Crystal  Space group  System  Theory  Remark  Result
Li2AgAl  F-43m  r2SCAN structure  r2SCAN + spin-orbit coupling  -  Sharvin conductance per unit area through the (001) plane 0.848 ×10¹⁵ S/m²; Sharvin conductance per unit area through the (110) plane 0.826 ×10¹⁵ S/m²; Sharvin conductance per unit area through the (111) plane 0.854 ×10¹⁵ S/m²
amorphous In-Ga-Zn oxide (In:Ga:Zn = 2:1:1)  -  O atom (bonded to 3 In; 3.18 Å from the defect) at interstitial H (charge -1; as H on metal; nearest metals Ga at 1.9 Å, In at 2.0 Å, Zn at 2.5 Å, In at 3.0 Å and In at 3.1 Å)  LAK on r2SCAN geometries  such values missed their lab check; a learned potential made the glass; usually not the lowest form at this charge  C_Q(¹⁷O) 3.80 MHz
isolated neutral I–Hf atom pair  -  lowest electronic state found, classical scattering by the repulsive part of the potential, by centre-of-mass energy  scalar-relativistic PBE0  not checked against measurements  MTCS at 100 eV 5.86 Å²; MTCS at 300 eV 3.71 Å²; MTCS at 1000 eV 2.09 Å²; MTCS at 3000 eV 1.17 Å²
amorphous Si3N4 with 4.3 NH2 and 4.3 NH per 100 Å² of surface  -  (cyclopentadienyl)tris(dimethylamido)hafnium adsorbed on a full inhibitor layer of hexafluoroacetylacetone (enol) (bound by Hhfac + NH2* → C5HO2F6* + NH3; 1.7 per nm²), less one molecule per cell,, 1.16 nm² cell  transition-state theory on r2SCAN+rVV10  not checked against measurements; one patch of a glass that a learned potential made; the slab has a lower form; with estimated vibrations  Arrhenius activation energy for molecular desorption (250 °C) 1.05 eV; log10(A_des / s⁻¹) for molecular desorption at 250 °C 19.1; log10 of the molecular desorption rate constant in s⁻¹ at 150 °C 6.6; log10 of the molecular desorption rate constant in s⁻¹ at 250 °C 9.0; log10 of the molecular desorption rate constant in s⁻¹ at 350 °C 10.6
α-cristobalite SiO2(101) with 2.4 OSiMe3 and 2.4 OH per nm²  -  band of the antisymmetric Si-O stretch of O bonded to two Si (the higher in wavenumber of 2 such; one mode per cell), 1.6 nm² cell  PBEsol  not checked against measurements; one of several forms of this termination  absolute IR intensity A per cell (E-field perpendicular to the surface) 590 km/mol
amorphous form of InGaZnO4  -  O atom (bonded to 1 In, 1 Ga and 1 Zn; 2.22 Å from the defect) at interstitial H (charge -1; as a hydroxyl; nearest metals In at 2.5 Å, In at 2.5 Å, In at 2.6 Å, Zn at 2.9 Å and Ga at 3.1 Å)  LAK on r2SCAN geometries  such values missed their lab check; a learned potential made the glass; metals trap two of the electrons, and in HSE06 such forms are almost never as stable as charge +1; includes a lasting rearrangement of the glass  C_Q(¹⁷O) 4.19 MHz
AlH2Cl on Ru(0001)  -  -  optB88-vdW//rev-vdW-DF2  the same calculation in rev-vdW-DF2 missed its lab check  energy of adsorption (negative = exothermic) -3.44 eV; formation energy referenced to solid Al and gas-phase HCl and H2 -3.83 eV
amorphous In-Ga-Zn oxide (In:Ga:Zn = 1:1:2)  -  Ga atom (bonded to 4 O; 3.88 Å from the defect) at an O vacancy holding two H (charge 0; as two H on metals; the missing O was bonded to 2 In and 2 Zn; nearest metals Zn at 1.8 Å, In at 2.2 Å, In at 2.4 Å, Zn at 3.0 Å and Ga at 3.4 Å)  r2SCAN  such values missed their lab check; a learned potential made the glass  ⁷¹Ga quadrupolar coupling constant C_Q 21.2 MHz; quadrupolar asymmetry 0.35
isolated neutral P–Re atom pair  -  lowest electronic state found, classical scattering by the repulsive part of the potential, by centre-of-mass energy  scalar-relativistic MP2  not checked against measurements  MTCS at 100 eV 3.96 Å²; MTCS at 300 eV 2.47 Å²
c-Si  -  osmium interstitial, charge 0, spin 1, about Td symmetry, nucleus: Si with 4 Si at 2.35 to 2.36 Å, 8.17 Å from the atom with the most spin, mean of 12 alike  DD-PBE0 on HSE06 geometries  -  Voronoi spin population of the atom 0.004 electrons
TiN(111) covered by 2/3 ML O + 1/3 ML OH, both on the N sites that continue the bulk lattice  -  O atom (bonded to 3 Ti of the surface) of reacted OH (split into O (on Ti) and H2O (with OH from the slab, with no bond to the surface)), coverage 1.08 per nm²  r2SCAN ΔSCF on r2SCAN+rVV10 geometries  not checked against measurements; an idealized termination; other products may be lower  O 1s binding energy shift relative to O bonded to 2 H in gas-phase H2O, with the work function of the adsorbate-free surface added -6.34 eV; initial-state O 1s CLS vs O bonded to 2 H in H2O(g), after adding Φ of the adsorbate-free surface -0.62 eV; screening contribution ΔE_scr to the O 1s XPS shift from O with 2 H nearest neighbours in H2O vapour, after adding the surface's pre-adsorption work function -5.72 eV
gas-phase dissociation SnMe2Br → SnMeBr + CH3  -  -  PBE0-D3(BJ)//ωB97X-D3(BJ)  not checked against measurements  bond dissociation energy (BDE) at 0 K 1.40 eV
gaseous RhCp(CO)(N2)⁻  -  doublet, in loosely held pieces, anion of: carbonyl(cyclopentadienyl)(dinitrogen)rhodium  ωB97X-D3(BJ)  -  Hirshfeld partial charge on rhodium 0.02 e; Hirshfeld atomic spin population of rhodium 0.77
Lu-doped InGaZnO4 (R3m, 25% of Ga sites substituted, 3.1×10²¹ cm⁻³)  -  crystal with Ga and Zn in separate layers, periodic array of neutral dopants, at the undoped r2SCAN lattice, no spin-orbit coupling  HSE06 on r2SCAN geometries  not checked against measurements  M_rms·V_cell for dopant scattering of electrons (q = 1.12 Å⁻¹, states 2.69 eV from Ec) 67 eV Å³
the gas-phase dissociative ionization e⁻ + AsH2(OH) → AsH2⁺ + OH + 2 e⁻  -  -  PBE0-D3(BJ)//ωB97X-D3(BJ)  not checked against measurements  thermochemical threshold at 0 K 12.65 eV
MoSi2  #139  (101) surface, outer planes as cut: Si/Si/Mo/Si at depths of 0.0/1.0/2.0/3.0 Å, axes: 3.2 × 3.2 × 7.9 Å  RPBE//rev-vdW-DF2  not checked against measurements  surface energy σ (at mid-range chemical potentials) 2.53 J/m^2